Calculated properties

BaGe2 [Pnma], (210) surface
functional: PET-MAD, on structures that it relaxed and DFT didn't
remark: on (210), next to Ba and Ge
activation energy for dissociative chemisorption of H₂(g) (ML potential energies and geometries): 0.89 eV
ΔE‡(H₂* dissociation, MLIP//MLIP): 0.99 eV
transition-state energy for H₂ dissociation (MLIP energies and geometries): 0.89 eV
E_ads(dissociated H₂, adjacent fragments, MLIP//MLIP): 0.41 eV

(001)-oriented Zr₅NiSb₉ surface [P4/n]
functional: PET-MAD, on structures that it relaxed and DFT didn't
remark: on (001), next to Zr
activation energy for dissociative chemisorption of H₂(g) (ML potential energies and geometries): 0.69 eV
ΔE‡(H₂* dissociation, MLIP//MLIP): 0.89 eV
transition-state energy for H₂ dissociation (MLIP energies and geometries): 0.69 eV

(101̄10)-oriented Ti₂Ta₂NbC₅ surface [R3m]
functional: PET-MAD, on structures that it relaxed and DFT didn't
remark: on the second side of (1 0 −1 10), next to C and Ti
activation energy for dissociative chemisorption of H₂(g) (ML potential energies and geometries): 0.59 eV
ΔE‡(H₂* dissociation, MLIP//MLIP): 0.66 eV
transition-state energy for H₂ dissociation (MLIP energies and geometries): 0.59 eV
E_ads(dissociated H₂, adjacent fragments, MLIP//MLIP): 0.39 eV

(001)-oriented MgZr₂Cu surface [P4mm]
functional: PET-MAD, on structures that it relaxed and DFT didn't
remark: on the Cu side of (001), next to Cu
activation energy for dissociative chemisorption of H₂(g) (ML potential energies and geometries): 0.25 eV
ΔE‡(H₂* dissociation, MLIP//MLIP): 0.31 eV
transition-state energy for H₂ dissociation (MLIP energies and geometries): 0.25 eV

(010)-oriented Ni₄InSb surface [Cmcm]
functional: PET-MAD, on structures that it relaxed and DFT didn't
remark: on (010), nearest to Ni
activation energy for dissociative chemisorption of H₂(g) (ML potential energies and geometries): 0.37 eV
transition-state energy for H₂ dissociation (MLIP energies and geometries): 0.37 eV

Pt3In2 [P63/mmc], (0001) surface
functional: PET-MAD, on structures that it relaxed and DFT didn't
remark: on (0001), next to Pt
activation energy for dissociative chemisorption of H₂(g) (ML potential energies and geometries): 0.20 eV
transition-state energy for H₂ dissociation (MLIP energies and geometries): 0.20 eV
E_ads(dissociated H₂, adjacent fragments, MLIP//MLIP): -0.53 eV

(100)-oriented Ta₄GaB surface [P4/mcc]
functional: PET-MAD, on structures that it relaxed and DFT didn't
remark: on (100), with the saddle 0.49 eV below the gas
activation energy for dissociative chemisorption of H₂(g) (ML potential energies and geometries): 0.00 eV

(101̄10)-oriented Mg₄Ag₅In surface [R3̄m]
functional: PET-MAD, on structures that it relaxed and DFT didn't
remark: on (1 0 −1 10), next to Ag and Mg
activation energy for dissociative chemisorption of H₂(g) (ML potential energies and geometries): 0.54 eV
ΔE‡(H₂* dissociation, MLIP//MLIP): 0.59 eV
transition-state energy for H₂ dissociation (MLIP energies and geometries): 0.54 eV

(001)-oriented Tl₃Mo₁₅Se₁₉ surface [P2₁/m]
functional: PET-MAD, on structures that it relaxed and DFT didn't
remark: on (001), next to Mo and Se
activation energy for dissociative chemisorption of H₂(g) (ML potential energies and geometries): 0.25 eV
ΔE‡(H₂* dissociation, MLIP//MLIP): 0.46 eV
transition-state energy for H₂ dissociation (MLIP energies and geometries): 0.25 eV
E_ads(dissociated H₂, adjacent fragments, MLIP//MLIP): 0.25 eV

(011)-oriented La₆CoPd₂ surface [P2₁/c]
functional: PET-MAD, on structures that it relaxed and DFT didn't
remark: on (011), with the saddle 0.23 eV below the gas
activation energy for dissociative chemisorption of H₂(g) (ML potential energies and geometries): 0.00 eV

Co2FeSi [Fm-3m], (110) surface
functional: PET-MAD, on structures that it relaxed and DFT didn't
remark: on (110)
activation energy for dissociative chemisorption of H₂(g) (ML potential energies and geometries): 0.00 eV

Bi3SnS6 [Cmc21], (131) surface
functional: PET-MAD, on structures that it relaxed and DFT didn't
remark: on the second side of (131), next to Bi and S
activation energy for dissociative chemisorption of H₂(g) (ML potential energies and geometries): 0.571 eV
ΔE‡(H₂* dissociation, MLIP//MLIP): 0.65 eV
transition-state energy for H₂ dissociation (MLIP energies and geometries): 0.57 eV
E_ads(dissociated H₂, adjacent fragments, MLIP//MLIP): 0.21 eV

(0001)-oriented WRu₃ surface [P6₃/mmc]
functional: PET-MAD, on structures that it relaxed and DFT didn't
remark: on (0001), next to W
activation energy for dissociative chemisorption of H₂(g) (ML potential energies and geometries): 0.31 eV
transition-state energy for H₂ dissociation (MLIP energies and geometries): 0.31 eV

CaNi3Sb2 [C2/m], (100) surface
functional: PET-MAD, on structures that it relaxed and DFT didn't
remark: on the second side of (100), with the saddle 0.29 eV below the gas
activation energy for dissociative chemisorption of H₂(g) (ML potential energies and geometries): 0.00 eV

(2̄13)-oriented Mn₃MoS₆ surface [P1̄]
functional: PET-MAD, on structures that it relaxed and DFT didn't
remark: on (−213), next to Mo and S
activation energy for dissociative chemisorption of H₂(g) (ML potential energies and geometries): 0.517 eV
ΔE‡(H₂* dissociation, MLIP//MLIP): 0.86 eV
transition-state energy for H₂ dissociation (MLIP energies and geometries): 0.52 eV
E_ads(dissociated H₂, adjacent fragments, MLIP//MLIP): 0.08 eV

(100)-oriented CuNi₂O₄ surface [Fd3̄m]
functional: PET-MAD, on structures that it relaxed and DFT didn't
remark: on (100), next to Ni and O
activation energy for dissociative chemisorption of H₂(g) (ML potential energies and geometries): 0.68 eV
transition-state energy for H₂ dissociation (MLIP energies and geometries): 0.68 eV
E_ads(dissociated H₂, adjacent fragments, MLIP//MLIP): -0.16 eV

(010)-oriented Lu₂Ni₂In surface [Cmmm]
functional: PET-MAD, on structures that it relaxed and DFT didn't
remark: on the Lu side of (010)
activation energy for dissociative chemisorption of H₂(g) (ML potential energies and geometries): 0.00 eV

(001)-oriented LaCoGeN surface [P4/nmm]
functional: PET-MAD, on structures that it relaxed and DFT didn't
remark: on the La side of (001), next to La and N
activation energy for dissociative chemisorption of H₂(g) (ML potential energies and geometries): 0.194 eV
transition-state energy for H₂ dissociation (MLIP energies and geometries): 0.19 eV
E_ads(dissociated H₂, adjacent fragments, MLIP//MLIP): -0.77 eV